formula & space group & case & method & remark & effective carrier density derived from the magnitude of the averaged Hall coefficient at 295 K [×10²² cm⁻³] & carrier Hall mobility normalised to a mean free path of 1 nm at 295 K [cm²/(V s)] \\
\hline
monoclinic Nb$_6$C$_5$ & - & r2SCAN-relaxed structure, c < a < b & r2SCAN + Boltzmann transport with a constant mean free path & this method missed its lab check; the bands' parts of the mean Hall coefficient nearly cancel, so unequal scattering could change even its sign & 2.25 & 1.70 \\
alpha-ThSi2-type LaGe$_2$ & - & after r2SCAN structural relaxation & LAK + Boltzmann transport with a constant mean free path & the same calculation in r2SCAN missed its lab check & 1.17 & 2.96 \\
Zr$_5$Sn$_3$Si & P6$_3$/mcm, no. 193 & after r2SCAN structural relaxation & PBEsol + Boltzmann transport with a constant mean free path & the same calculation in r2SCAN missed its lab check; so anisotropic that a polycrystal's value can lie far from the mean & 5.25 & 0.509 \\
cubic perovskite BaNbO$_3$ & - & after r2SCAN structural relaxation & LAK + Boltzmann transport with a constant mean free path & the same calculation in r2SCAN missed its lab check & 1.93 & 2.12 \\
CaPd$_2$Ge$_2$ & I4/mmm, no. 139 & after r2SCAN structural relaxation & HSE06 + Boltzmann transport with a constant mean free path & the same calculation in r2SCAN missed its lab check & 10.3 & 0.542 \\
CsCl-type LiHg & - & after r2SCAN structural relaxation & r2SCAN + Boltzmann transport with a constant mean free path & this method missed its lab check & 9.74 & 0.701 \\
LaZn5 & P6/mmm & r2SCAN structure & r2SCAN+SOC + Boltzmann transport with a constant mean free path & the same calculation in r2SCAN missed its lab check & 2.03 & 1.76 \\
B2 MgRh & - & after r2SCAN structural relaxation & LAK + Boltzmann transport with a constant mean free path & the same calculation in r2SCAN missed its lab check & 6.39 & 1.26 \\